First-principles data

* Ga2O3 (amorphous), O atom (neighbours Ga at 1.79 Å (which has 4 O), Ga at 1.87 Å (5 O), Ga at 1.99 Å (6 O)), defect-free, quenched sample 6, 1 eV broadening, energy scale calibrated to ZnO's measured peak: LAK with a full core hole on r2SCAN geometries (remark: not checked against measurements; a learned potential made the glass) O K-edge σ_abs at peak 1 of 2 1.12 Mb, O K-edge absorption cross section at the 2nd of 2 peaks 0.81 Mb
* Si dangling bond (backed by two O and one Si) with Al in place of the Si near the interface of SiO2 on Si(110), 1.4 Å into the amorphous SiO2 from interface 1: DFT-HSE06 (remark: one site in one model) net spin moment of the cell at charge 0 0.00 μ_B, shortest bond length of the Al atom, to O, charge state 0 1.686 Å, intrinsic atomic orbital (IAO) partial charge of Al in charge state 0 1.16 e